Simulation summary

## amorphous HfSiO₄, silicon-site cobalt (CoSi), averaged over sites
r²SCAN results
remark: the same calculation in HSE06 failed its lab check; a learned potential made the glass
E(+/0) - E_VBM: 0.29 eV
E(0/-) - E_VBM: 1.55 eV
E(-/2-) - E_VBM: 2.28 eV
E(2-/3-) - E_VBM: 4.43 eV
E(+/-) - E_VBM: 0.92 eV

## amorphous silicon boron phosphorus oxide (B/(Si+B+P) = 0.31, P/(Si+B+P) = 0.15)
r2SCAN+rVV10 results
remark: a learned potential made the glass; this method failed its lab check; its conductivities tend to be low
Allen–Feldman (AF) thermal conductivity at T = 300 K: 0.750 W m⁻¹ K⁻¹
thermal diffusivity α at 300 K: 0.443 mm²/s

## amorphous SiCaBON (28.4 at.% Si, 10.9 at.% Ca, 2.5 at.% B, 32 at.% O and 26.2 at.% N)
r2SCAN+rVV10 results
remark: a learned potential made the glass
mean Z*_B: 1.76 e
mean Z*_Ca: 2.41 e
mean Z*_N: -2.21 e
mean Z*_O: -1.91 e
mean Z*_Si: 3.10 e

## amorphous hafnium scandium lanthanum oxide (Sc/(Hf+Sc+La) = 0.25, La/(Hf+Sc+La) = 0.21)
r2SCAN+rVV10 results
remark: a learned potential made the glass
harmonic specific heat at 500 K: 0.378 kJ/(kg K)
harmonic specific heat at 600 K: 0.389 kJ/(kg K)

## amorphous Si40Al31Hf29 oxynitride with 39% N
r2SCAN+rVV10 results
remark: a learned potential made the glass; this method failed its lab check; its conductivities tend to be low
vibrational thermal conductivity at 600 K in the Allen–Feldman model: 1.08 W m⁻¹ K⁻¹

## amorphous Se-Ga (7 at.% Ga, balance Se)
r2SCAN+rVV10 results
remark: a learned potential made the glass; this method failed its lab check; its conductivities tend to be low
Allen–Feldman (AF) thermal conductivity at T = 300 K: 0.140 W m⁻¹ K⁻¹
thermal diffusivity α at 300 K: 0.108 mm²/s

## amorphous Zr-doped SiO₂ (23 cation % Zr)
r2SCAN+rVV10 results
remark: a learned potential made the glass; this method failed its lab check; its conductivities tend to be low
vibrational thermal conductivity at 100 K in the Allen–Feldman model: 0.408 W m⁻¹ K⁻¹
vibrational thermal conductivity at 150 K in the Allen–Feldman model: 0.549 W m⁻¹ K⁻¹
vibrational thermal conductivity at 200 K in the Allen–Feldman model: 0.645 W m⁻¹ K⁻¹
vibrational thermal conductivity at 250 K in the Allen–Feldman model: 0.715 W m⁻¹ K⁻¹
vibrational thermal conductivity at 400 K in the Allen–Feldman model: 0.843 W m⁻¹ K⁻¹
vibrational thermal conductivity at 500 K in the Allen–Feldman model: 0.891 W m⁻¹ K⁻¹

## amorphous LaAlO3, Cl on O's site, mean over sites
r²SCAN results
remark: the same calculation in HSE06 failed its lab check; a learned potential made the glass
E(+/0) - E_VBM: 3.86 eV
E(0/-) - E_VBM: 3.83 eV
E(+/-) - E_VBM: 3.84 eV

## amorphous hafnium aluminum scandium magnesium oxide (Al/(Hf+Al+Sc+Mg) = 0.21, Sc/(Hf+Al+Sc+Mg) = 0.15, Mg/(Hf+Al+Sc+Mg) = 0.1)
r2SCAN+rVV10 results
remark: a learned potential made the glass
material density: 7.175 g/cm³
Young's modulus E: 147.115 GPa
average coordination number of the cations: 5.788
average distance between bonded atoms: 2.055 Å
energy of formation from the elements: -3.571 eV per atom

## amorphous In71Sn18Al11 oxide
r2SCAN+rVV10 results
remark: a learned potential made the glass
dielectric constant (electronic part): 4.26
static dielectric constant κ: 16.1

## amorphous aluminum strontium lanthanum oxide (Sr/(Al+Sr+La) = 0.38, La/(Al+Sr+La) = 0.12)
r²SCAN results
remark: a learned potential made the glass
dielectric constant κ (static): 12.358

## amorphous Al₂O₃, hydrogen interstitial defect (Hᵢ), averaged over sites
HSE results
remark: this method failed its lab check; a learned potential made the glass
E(+/0) - E_VBM: 5.50 eV
E_CBM - E(+/0): -0.04 eV
E(0/-) - E_VBM: 2.25 eV
E_CBM - E(0/-): 3.21 eV
E(+/-) - E_VBM: 3.88 eV
E_CBM - E(+/-): 1.59 eV

## amorphous zirconium titanium gallium aluminum oxide (Ti/(Zr+Ti+Ga+Al) = 0.21, Ga/(Zr+Ti+Ga+Al) = 0.16, Al/(Zr+Ti+Ga+Al) = 0.15)
r2SCAN+rVV10 results
remark: a learned potential made the glass; this method failed its lab check; its conductivities tend to be low
vibrational thermal conductivity at 100 K in the Allen–Feldman model: 0.482 W m⁻¹ K⁻¹
vibrational thermal conductivity at 150 K in the Allen–Feldman model: 0.702 W m⁻¹ K⁻¹
vibrational thermal conductivity at 200 K in the Allen–Feldman model: 0.862 W m⁻¹ K⁻¹
vibrational thermal conductivity at 250 K in the Allen–Feldman model: 0.976 W m⁻¹ K⁻¹
vibrational thermal conductivity at 400 K in the Allen–Feldman model: 1.16 W m⁻¹ K⁻¹
vibrational thermal conductivity at 500 K in the Allen–Feldman model: 1.22 W m⁻¹ K⁻¹

## amorphous Sb-Te-Ge-S (26 at.% Te, 24 at.% Ge and 14 at.% S, balance Sb)
r2SCAN+rVV10 results
remark: a learned potential made the glass
harmonic specific heat at 100 K: 0.189 kJ/(kg K)
harmonic specific heat at 150 K: 0.217 kJ/(kg K)
harmonic specific heat at 200 K: 0.230 kJ/(kg K)
harmonic specific heat at 250 K: 0.238 kJ/(kg K)
harmonic specific heat at 300 K: 0.242 kJ/(kg K)
harmonic specific heat at 400 K: 0.246 kJ/(kg K)

## amorphous Al47B31Y22 oxide
r2SCAN+rVV10 results
remark: a learned potential made the glass
material density: 3.355 g/cm³
Young's modulus E: 100.063 GPa
average coordination number of the cations: 4.542
average distance between bonded atoms: 1.881 Å
energy of formation from the elements: -3.178 eV per atom

## amorphous silicon magnesium aluminum oxide (Mg/(Si+Mg+Al) = 0.31, Al/(Si+Mg+Al) = 0.28)
r2SCAN+rVV10 results
remark: a learned potential made the glass; this method failed its lab check; its conductivities tend to be low
vibrational thermal conductivity at 600 K in the Allen–Feldman model: 1.34 W m⁻¹ K⁻¹

## amorphous aluminum potassium calcium silicon oxide (K/(Al+K+Ca+Si) = 0.25, Ca/(Al+K+Ca+Si) = 0.21, Si/(Al+K+Ca+Si) = 0.16)
r2SCAN+rVV10 results
remark: a learned potential made the glass
Cahill-Watson-Pohl minimum thermal conductivity at T = 300 K: 0.94 W m⁻¹ K⁻¹
high-temperature amorphous limit of thermal conductivity (Cahill–Pohl): 1.1 W m⁻¹ K⁻¹
compressional wave velocity: 5.49 km/s
transverse sound speed c_T: 3.06 km/s

## amorphous aluminum lead germanium zirconium oxide (Pb/(Al+Pb+Ge+Zr) = 0.23, Ge/(Al+Pb+Ge+Zr) = 0.16, Zr/(Al+Pb+Ge+Zr) = 0.15)
r2SCAN+rVV10 results
remark: a learned potential made the glass
Cahill-Watson-Pohl minimum thermal conductivity at T = 300 K: 0.81 W m⁻¹ K⁻¹
high-temperature amorphous limit of thermal conductivity (Cahill–Pohl): 0.88 W m⁻¹ K⁻¹
compressional wave velocity: 4.43 km/s
transverse sound speed c_T: 2.36 km/s

## amorphous Sn71Mg22Ga7 oxide
r2SCAN+rVV10 results
remark: a learned potential made the glass
harmonic specific heat at 500 K: 0.497 kJ/(kg K)
harmonic specific heat at 600 K: 0.514 kJ/(kg K)

## amorphous BC (density 2.099 g/cm³)
r2SCAN+rVV10 results
remark: a learned potential made the glass
Cahill-Watson-Pohl minimum thermal conductivity at T = 300 K: 1.8 W m⁻¹ K⁻¹
high-temperature amorphous limit of thermal conductivity (Cahill–Pohl): 3.2 W m⁻¹ K⁻¹
compressional wave velocity: 11.7 km/s
transverse sound speed c_T: 6.61 km/s

## amorphous Ge-Se-S (33 at.% Se and 28 at.% S, balance Ge)
r2SCAN with HSE06's shift results
remark: a learned potential made the glass; this method failed a lab check: Tauc gap, between like materials
theoretical band gap energy by the Tauc method: 1.622 eV

## amorphous silicon aluminum strontium oxide (Al/(Si+Al+Sr) = 0.28, Sr/(Si+Al+Sr) = 0.08)
a learned potential results
mass density ρ_m: 2.524 g/cm³
total atomic number density: 69.246 atoms/nm³
average coordination number of the cations: 4.287

## amorphous In34Sn34Zn32 oxide
r2SCAN+rVV10 results
remark: a learned potential made the glass
harmonic specific heat at 500 K: 0.456 kJ/(kg K)
harmonic specific heat at 600 K: 0.469 kJ/(kg K)

## amorphous Zr58N34Pd8
r²SCAN results
remark: a learned potential made the glass; some cells are partly ordered; this method failed its lab check
thermal conductivity at 300 K: 3.31 W m⁻¹ K⁻¹
κ_e at 300 K: 2.77 W m⁻¹ K⁻¹
phononic thermal conductivity k_ph at 300 K: 0.55 W m⁻¹ K⁻¹